Simulation summary

Task: estimate the r2SCAN meta-GGA result for Zr6RhGe2 in P-62m.
Answer: shear modulus 47.7 GPa, Young's modulus 127 GPa, Poisson ratio 0.33, density 7.29 g/cm³, hydrostatic bulk modulus 124 GPa and universal anisotropy index 1.9

Q: What does r2SCAN meta-GGA give for TiTa5Nb2 in I4/mmm?
A: The shear modulus is 54.4 GPa, the Young's modulus is 148 GPa, the Poisson ratio is 0.37, the density is 13.2 g/cm³, the hydrostatic bulk modulus is 184 GPa and the universal anisotropy index is 0.09.

Task: estimate the r2SCAN meta-GGA result for α-PdSn2.
Answer: shear modulus 30.4 GPa, Young's modulus 82.3 GPa, Poisson ratio 0.35, density 8.72 g/cm³, hydrostatic bulk modulus 92.0 GPa and universal anisotropy index 0.49

Task: estimate the r2SCAN meta-GGA result for Ta6FeIn in Pm-3.
Answer: shear modulus 86.7 GPa, Young's modulus 225 GPa, Poisson ratio 0.30, density 14.8 g/cm³, hydrostatic bulk modulus 185 GPa and universal anisotropy index 0.58

Task: estimate the r²SCAN+rVV10 result for TlIBr in I4/mmm.
Answer: shear modulus 5.1 GPa, Young's modulus 13.8 GPa, Poisson ratio 0.35, density 5.96 g/cm³, hydrostatic bulk modulus 14.9 GPa and universal anisotropy index 18

Q: What does r2SCAN meta-GGA give for Ba3In4O9 in R32?
A: The shear modulus is 47.8 GPa, the Young's modulus is 127 GPa, the Poisson ratio is 0.32, the density is 6.83 g/cm³, the hydrostatic bulk modulus is 121 GPa and the universal anisotropy index is 1.1.

Q: What does r2SCAN meta-GGA give for Cu(AsF6)F in Imma?
A: The shear modulus is 12.0 GPa, the Young's modulus is 29.7 GPa, the Poisson ratio is 0.24, the density is 3.58 g/cm³, the hydrostatic bulk modulus is 10.0 GPa and the universal anisotropy index is 5.6.

Q: What does r²SCAN+rVV10 give for ordered MgTe0.75Se0.25 in R3m?
A: The shear modulus is 13.9 GPa, the Young's modulus is 37.4 GPa, the Poisson ratio is 0.35, the density is 3.69 g/cm³, the hydrostatic bulk modulus is 40.8 GPa and the universal anisotropy index is 1.1.